DFT results

Crystal & Symmetry & System & Theory & Remark & Result & experiment \\
\hline
monoclinic Li$_3$PSSe$_3$ & No. 8 & - & MACE-MPA-0 (machine-learned potential) & - & lowest zone-center optical phonon frequency (negative if imaginary) 58.35 cm-1 & - \\
trigonal V$_2$TiSiC$_4$ & No. 156 & +0.75% uniaxial strain along [0001] & MS-PBEl & - & V/N 11.7 Å³/atom & - \\
AuAsO4 & I-4 & - & r²SCAN & doubtful: two programs disagree under PBEsol & formation energy per atom -0.78 eV atom⁻¹ & - \\
Ti2Mo2C3 & C2/m & - & r²SCAN & - & formation energy per atom -0.67 eV atom⁻¹ & - \\
trigonal TiSnPtSe$_6$ & No. 149 & - & r2SCAN+rVV10+SOC & doubtful: the gap is so narrow that the bands may be inverted & reciprocal of the direction-averaged inverse hole effective mass 0.427 m₀ & - \\
cubic PdAl$_2$ & No. 225 & - & optPBE-vdW & - & formation energy per atom -0.63 eV atom⁻¹ & - \\
trigonal CsPdO$_6$Cl & No. 149 & - & MN12-L & doubtful & electron effective mass m* 2.89 m₀ & - \\
trigonal Mn$_2$Hg$_2$SeTe$_3$ & No. 156 & - & rSCAN & not the ground state & net magnetization 1.25 μB per atom & - \\
monoclinic Fr$_6$H$_2$BrCl$_3$ & No. 8 & - & HSE06 & - & formation energy per atom -1.34 eV atom⁻¹ & - \\
monoclinic Ga$_3$AlPN$_3$ & No. 6 & -0.8% uniaxial strain along [100] & r²SCAN & - & V/N 13.0 Å³/atom & - \\
trigonal ordered In$_{0.5}$Ga$_{0.5}$Bi & No. 156 & - & GGA-PBEsol & - & V/N 34.8 Å³/atom & - \\
AgCu & Pm-3m & - & AM05 & - & DOS near E$_F$ (about ±0.2 eV) 0.293 states/eV per atom; Fermi velocity averaged over the Fermi surface 12.42 10⁵ m/s; polarization-averaged intraband plasma energy 8.951 eV; direction-averaged ρλ 7.515 10⁻¹⁶ Ω m² & - \\
tetragonal ordered Co$_2$Ge$_{0.5}$Si$_{0.5}$ & No. 123 & on the lattice of Pt4GeSi & AM05 & - & net magnetization 0.54 μB per atom & - \\
Mg2YAs2 & P-3m1 & - & HSE06 & - & calculated E$_{gap}$ 0.00 eV & - \\
hexagonal CsAgTe & No. 194 & - & WC & without LO-TO splitting & highest-frequency Γ mode without LO–TO splitting 140 cm-1 & - \\
SnCd2Hg2Se5 & I-4m2 & - & r²SCAN & - & lowest zone-center optical phonon frequency (negative if imaginary) -31.92 cm-1 & - \\
tetragonal CsCa$_4$As$_3$ & No. 123 & - & GGA-PBEsol & - & reciprocal of the direction-averaged inverse hole effective mass 0.386 m₀; elastic stiffness constant C$_{11}$ 52.15 GPa; elastic stiffness constant C$_{12}$ 13.08 GPa; elastic stiffness constant C$_{13}$ 4.09 GPa; elastic stiffness constant C$_{33}$ 22.27 GPa & - \\
cubic Cu$_2$As & No. 225 & on the lattice of Rh2As & SCAN & - & DOS near E$_F$ (about ±0.2 eV) 0.379 states/eV per atom; Fermi velocity averaged over the Fermi surface 8.263 10⁵ m/s & - \\
tetragonal Co$_2$RhAl$_3$ & No. 123 & - & MACE-MPA-0 (machine-learned potential) & - & formation energy per atom -0.76 eV atom⁻¹ & - \\
NbTe4W & Cm & - & r²SCAN & doubtful: it includes the strain energy of another functional's geometry & formation energy per atom -0.30 eV atom⁻¹ & - \\
cubic SrCl$_2$ & - & +1.2% biaxial strain in the (111) plane & GGA-PBEsol & - & calculated E$_{gap}$ 5.20 eV & unstrained SrCl2 (Fm-3m): band gap = 7.5 eV \\
ZrSi2-type HfSi$_2$ & - & - & r²SCAN & - & DOS near E$_F$ (about ±0.2 eV) 0.232 states/eV per atom & - \\
CoPt3O6 & Cmmm & at 8 GPa & PBEsol+DMFT & not the ground state & calculated E$_{gap}$ 0.56 eV & - \\
TlHF2 & R-3m & -0.5% uniaxial strain along [0001] & vdW-DF3-opt2 & - & calculated smallest direct gap 4.192 eV & - \\